First-principles data

formula  space group  system  functional  remark  result  experimental value
cubic CdS(110)/TiS2(0001) heterointerface  -  -  r2SCAN+rVV10 with HSE06 band edges  -  Ev(CdS) - Ev(TiS2) -0.411 eV; Ec(CdS) - Ec(TiS2) 1.09 eV  -
In3ClF2  P4/nmm  -  HSE  -  hole density-of-states effective mass (HSE06) 3.55 m_e; hole Fermi surface complexity factor (HSE06) 1.3; smallest principal hole effective mass (HSE06) 2.54 m_e; mh* in the heaviest direction (HSE06) 4.20 m_e; HSE06 minimum direct VB1–VB2 splitting near the VBM 0.74 eV; assured Nv*K* for holes (HSE06) 1.3  -
CaCo2O4  Pmmn, #59  partner: Pd(001)  r2SCAN+rVV10  -  adhesion energy per unit area on Pd(001) calculated with r2SCAN+rVV10 2.07 J/m2; r2SCAN+rVV10 wetting ratio with Pd(001) 0.49; interface energy with Pd(001) (r2SCAN+rVV10) 2.43 J/m2  -
CdBr2(0001) [4H polytype]/hexagonal BN(0001) heterointerface  -  -  r2SCAN+rVV10 with HSE06 band edges  -  Ev(CdBr2) - Ev(BN) -1.05 eV; Ec(CdBr2) - Ec(BN) -2.68 eV  -
BaTiO3–AgNbO3 heterointerface (substrate: Y0.5Bi0.5ScO3(001))  -  -  a dielectric-dependent hybrid+SOC  -  Ev(BaTiO3) - Ev(AgNbO3) -0.561 eV; calculated energy gap of BaTiO3 3.20 eV; calculated energy gap of AgNbO3 2.25 eV  -
YGe(010)/SiO2(100) [P41212] junction  -  -  r2SCAN+rVV10  -  minimum distance across the interface d_min 2.09 Å  -
Ta2Si  P-62m, #189  -  r²SCAN  -  formation enthalpy -0.47 eV/atom  Ta2Si (tetragonal, I4/mcm): formation enthalpy = -126.4 kJ/mol
In0.5625Ga0.4375As0.875P0.125–Al0.4375In0.5625P heterointerface (substrate: InP(001))  -  -  HSE06+SOC  -  Ev(In0.5625Ga0.4375As0.875P0.125) - Ev(In0.5625Al0.4375P) 0.481 eV; calculated energy gap of In0.5625Ga0.4375As0.875P0.125 0.707 eV  -
ZrTa3Re4  Im-3m, #229  -  r²SCAN  -  energy relative to competing phases 36 meV per atom; total density of states (TDOS) at EF 0.60 per eV per atom  -
KCl(100)/CdTe(100) junction, fit 2  -  -  r2SCAN+rVV10  -  ideal work of separation 0.311 J/m2; minimum distance across the interface d_min 2.77 Å; interfacial dipole shift -1.24 eV  -
La2SiO5(100)/Ba3SiO5(001) junction  -  -  r2SCAN+rVV10  -  ideal work of separation 1.30 J/m2; minimum distance across the interface d_min 2.19 Å; interfacial dipole shift 1.29 eV  -
Fm-3m Cu(111) on Fm-3m TaN(100)  -  -  r2SCAN+rVV10  -  ideal work of separation 2.21 J/m2; minimum distance across the interface d_min 2.58 Å; contact potential difference Φ(Cu) − Φ(TaN) 1.69 eV  -
RbAlF4(001)/La2SiO5(100) junction  -  -  r2SCAN+rVV10  -  ideal work of separation 0.448 J/m2; minimum distance across the interface d_min 2.86 Å; interfacial dipole shift -0.894 eV  -
Ti6BeGe2  P-62m  -  r²SCAN  -  B0 133 GPa  -
NiZnAl2  Pnma  -  r²SCAN  -  magnetic moment per atom 0.00 μ_B/atom  -
Ti4Ga2N  P4/mmm, #123  partner: MgO(001)  r2SCAN+rVV10  -  W_adh with MgO(001) (DFT, r²SCAN+rVV10) 2.41 J/m2; Wad/W_coh with MgO(001) (r²SCAN+rVV10) 0.51  -
amorphous Al0.5La0.5O0.91N0.39/4H-SiC stack  -  -  dielectric-dependent PBE0  a learned potential made the glass  calculated Eg (insulator) 4.23 eV  -
Ti3Mo5C3  P4/mmm, #123  -  r²SCAN  -  magnetic moment per atom 0.00 μ_B/atom  -
Ti3InB4  P-6m2, #187  partner: Al(111)  r2SCAN+rVV10  -  adhesion energy per unit area on Al(111) calculated with r2SCAN+rVV10 3.87 J/m2; r2SCAN+rVV10 wetting ratio with Al(111) 1.77  -
Mn2Fe3Si  R-3m, #166  -  r²SCAN  -  W_adh with Zn(0001) (DFT, r²SCAN) 3.59 J/m2  -
GaP(110)/CuGaS2(110) junction  -  -  r2SCAN+rVV10  -  ideal work of separation 1.69 J/m2; minimum distance across the interface d_min 2.22 Å; interfacial dipole shift -0.108 eV  -
V on Ga2AsP(001)  -  -  r²SCAN  -  interfacial energy -0.0692 J/m2  -
hexagonal BN(0001)/GaP(110) heterointerface  -  -  r2SCAN+rVV10 with HSE06 band edges  -  Ev(BN) - Ev(GaP) -1.30 eV; Ec(BN) - Ec(GaP) 2.01 eV  -
LiTaO3(11-20)/cubic LaAlO3(110) junction  -  -  r2SCAN+rVV10  -  ideal work of separation 3.05 J/m2; minimum distance across the interface d_min 1.88 Å; interfacial dipole shift 0.571 eV  -